{"compound": "AgAuIn₄", "space_group": "No. 123", "system": "on the lattice of NiAuIn4", "method": "r2SCAN", "density of states within about 0.2 eV of the Fermi energy [states/eV per atom]": 0.299, "isotropically averaged Drude plasma energy [eV]": 7.947, "Drude ħω_p (ab-plane component) [eV]": 7.925, "intraband plasma energy for polarisation parallel to the c axis [eV]": 7.989, "⟨ρλ⟩ (orientational average) [10⁻¹⁶ Ω m²]": 10.56, "basal-plane ρλ [10⁻¹⁶ Ω m²]": 10.78}
{"compound": "CNb₂Zn", "space_group": "No. 194", "method": "rVV10", "density of states within about 0.2 eV of the Fermi energy [states/eV per atom]": 0.389}
{"compound": "TbRu2B2", "space_group": "I4/mmm", "system": "-1.5% uniaxial strain along [110]", "method": "HSE06", "density of states within about 0.2 eV of the Fermi energy [states/eV per atom]": 0.258, "DOS spin polarization near EF [%]": 9.06, "highest spin magnetic moment among all atomic sites [Bohr magnetons]": 6.055, "total energy per atom referenced to zero strain [meV/atom]": 3.942, "applied uniaxial stress (σ > 0 for tension) [GPa]": -5.529}
{"compound": "NiPt₂W", "space_group": "No. 139", "method": "LDA", "density of states within about 0.2 eV of the Fermi energy [states/eV per atom]": 0.705, "average band velocity magnitude at EF [10⁵ m/s]": 3.414}